Computed values

Within r2SCAN, Reuss's bound at 300 K, orthorhombic Li2MgBr4 (lithium magnesium bromide) in Pmn21, no. 31 is found to have a bulk modulus (Reuss bound) at 300 K calculated with r²SCAN of 9.3 GPa.

K2HgF2 in I4/mmm was studied in G0W0 from r2SCAN, before the exciton, where its one-shot GW bandgap before subtracting the exciton binding energy equals 2.76 eV.

tetragonal CaPtGe (calcium platinum germanide) in I41md, no. 109 was studied in GGA-PBEsol, where its line resistivity at 8 nm linewidth and 300 K (square cross-section) equals 102.2 μΩ cm.

rhombohedral AlSbO3 in R-3, no. 148 was studied in derived from G0W0 from r2SCAN, where its bandgap calculated with G0W0 equals 4.98 eV.

CaTiOF4 in C2/c was studied in r²SCAN, where its magnetic moment equals 0.00 Bohr magnetons per atom.

Within HSE, LiSi(HF2)F4 in C2/c is found to have a calculated band gap of 10.03 eV.

Within HSE, monoclinic TaI3F6 in C2, no. 5 is found to have a calculated smallest valence-to-conduction band separation at the same k-point of 2.15 eV.

hexagonal Ba3IrN3 (barium iridium nitride) in P63/m, no. 176 was studied in r2SCAN+rVV10, where its signed spin polarisation of the current (majority +, minority −) equals 0.0 %, its √⟨v_F²⟩ equals 2.72 10⁵ m/s, its minimum plasma frequency over all directions equals 0.26 eV, its ρλ product equals 37.7 10⁻¹⁶ Ω m², its ρ × λ (best axis) equals 12.8 10⁻¹⁶ Ω m² and its free-carrier plasma frequency along the direction where it is highest equals 3.28 eV.

Within r2SCAN+rVV10, cubic In4Sb3Te in P-43m, no. 215 is found to have a crystal density of 5.42 g/cc, an energy relative to competing phases of 98 meV atom⁻¹, a cohesive energy Ec of 2.83 eV atom⁻¹ and a N(EF) of 0.30 per eV per atom.

CuSe in F-43m was studied in GGA-PBE, where its magnetic moment equals 0.00 Bohr magnetons per atom.

Within r2SCAN+D4, hexagonal aluminum oxide hydroxide in P63mc, no. 186 is found to have a magnetic moment of 0.00 Bohr magnetons per atom.

tetragonal KCuMnS2 (potassium copper manganese sulfide) in I-4m2, no. 119 was studied in r²SCAN, where its ΔEf equals -1.04 eV atom⁻¹.